| Crystal | Space group | Case | Method | Result |
|---|---|---|---|---|
| rhombohedral AgInSe2 | R-3m | ε_[1-100] = +2.4%, uniaxial | GGA-PBEsol | near-Fermi-level density of states (DOS, window half-width ≈ 0.2 eV) 0.354 states/eV per atom; mean Fermi speed 4.760 10⁵ m/s; strain energy 2.471 meV atom⁻¹; longitudinal stress in uniaxial tension (+) or compression (−) 1.623 GPa |
| monoclinic V2NPO | P2/m | - | r²SCAN | near-Fermi-level density of states (DOS, window half-width ≈ 0.2 eV) 0.754 states/eV per atom |
| B27 TiSi | - | ε_[001] = +2.4%, uniaxial | vdW-DF-C09 | near-Fermi-level density of states (DOS, window half-width ≈ 0.2 eV) 0.322 states/eV per atom |
| NiAl2 | I4/mmm | +1% biaxial strain in the (001) plane | GGA-PBEsol | near-Fermi-level density of states (DOS, window half-width ≈ 0.2 eV) 0.254 states/eV per atom; mean Fermi speed 8.241 10⁵ m/s; strain energy 1.155 meV atom⁻¹; average in-plane stress (tensile positive) 1.609 GPa |
| TiReS2Se2 | P-6m2 | on the lattice of WReS2Se2 | r2SCAN+rVV10 | near-Fermi-level density of states (DOS, window half-width ≈ 0.2 eV) 0.428 states/eV per atom; spin polarization near the Fermi level 31.48 %; maximum site-projected spin moment 0.602 Bohr magnetons |
| rhombohedral Pt6HgSn | R-3m | - | WC | near-Fermi-level density of states (DOS, window half-width ≈ 0.2 eV) 0.521 states/eV per atom |
| rhombohedral RuIrSi4 | R-3m | at the lattice parameters of RuCoSi4 | vdW-DF-cx | near-Fermi-level density of states (DOS, window half-width ≈ 0.2 eV) 0.380 states/eV per atom |
| orthorhombic Mg6PdSb | Amm2 | - | GGA-PBEsol | near-Fermi-level density of states (DOS, window half-width ≈ 0.2 eV) 0.417 states/eV per atom |
| WC-type MoN | - | - | WC | near-Fermi-level density of states (DOS, window half-width ≈ 0.2 eV) 0.535 states/eV per atom; mean Fermi speed 6.366 10⁵ m/s |
| TaTiRu3Co3 | P4mm | - | SCAN | near-Fermi-level density of states (DOS, window half-width ≈ 0.2 eV) 1.098 states/eV per atom |
| orthorhombic Ta2CSi | Pmmn | at 3 GPa | r2SCAN+SOC | near-Fermi-level density of states (DOS, window half-width ≈ 0.2 eV) 0.449 states/eV per atom |
| tetragonal ScAg2 | I4/mmm | - | WC | near-Fermi-level density of states (DOS, window half-width ≈ 0.2 eV) 0.401 states/eV per atom; mean Fermi speed 5.176 10⁵ m/s |
| NbCoAl2 | I-4m2 | - | GGA-PBEsol | near-Fermi-level density of states (DOS, window half-width ≈ 0.2 eV) 0.762 states/eV per atom; mean Fermi speed 2.636 10⁵ m/s |
| rhombohedral NbMo | R-3m | - | TPSS | near-Fermi-level density of states (DOS, window half-width ≈ 0.2 eV) 0.878 states/eV per atom |
| orthorhombic Ta2WMo2 | Fmmm | (001) biaxial strain, ε = +1.5% | rSCAN | near-Fermi-level density of states (DOS, window half-width ≈ 0.2 eV) 0.555 states/eV per atom; strain energy 8.149 meV atom⁻¹; average in-plane stress (tensile positive) 5.131 GPa |
| orthorhombic NiSi | Pnma | ε_[001] = +1.2%, uniaxial | GGA-PBE | near-Fermi-level density of states (DOS, window half-width ≈ 0.2 eV) 0.302 states/eV per atom; strain energy 0.643 meV atom⁻¹; longitudinal stress in uniaxial tension (+) or compression (−) 1.391 GPa |
| rhombohedral BaFe2HfO6 | R32 | - | revTPSS | near-Fermi-level density of states (DOS, window half-width ≈ 0.2 eV) 0.485 states/eV per atom; spin polarization near the Fermi level -51.38 %; maximum site-projected spin moment 2.762 Bohr magnetons |
| trigonal TaWSe3Te | P3m1 | - | MS2 | near-Fermi-level density of states (DOS, window half-width ≈ 0.2 eV) 0.596 states/eV per atom |
| Pt2Si | P63/mmc | at 8 GPa | GGA-PBEsol | near-Fermi-level density of states (DOS, window half-width ≈ 0.2 eV) 0.445 states/eV per atom |
| B2 NiAl | Pm-3m | - | GGA-PBE | near-Fermi-level density of states (DOS, window half-width ≈ 0.2 eV) 0.428 states/eV per atom; mean Fermi speed 6.853 10⁵ m/s |
| VSi2 | I4/mmm | - | GGA-PBE | near-Fermi-level density of states (DOS, window half-width ≈ 0.2 eV) 0.416 states/eV per atom; mean Fermi speed 4.928 10⁵ m/s |
| tetragonal LaSnPt2 | P4/mmm | - | GGA-PBE | near-Fermi-level density of states (DOS, window half-width ≈ 0.2 eV) 0.486 states/eV per atom; G_VRH 21.97 GPa; isotropic Young's modulus in the Voigt–Reuss–Hill (VRH) scheme 61.50 GPa; c11 136.1 GPa; c12 90.07 GPa; c13 82.44 GPa |
| monoclinic InVSe4 | P2/m | shear strain of +3% between the [001] and [010] directions | DFT-LDA | near-Fermi-level density of states (DOS, window half-width ≈ 0.2 eV) 0.575 states/eV per atom; maximum site-projected spin moment 0.000 Bohr magnetons |
| NiAs-type ScTe | P63/mmc | - | AM05 | near-Fermi-level density of states (DOS, window half-width ≈ 0.2 eV) 0.767 states/eV per atom; mean Fermi speed 3.450 10⁵ m/s |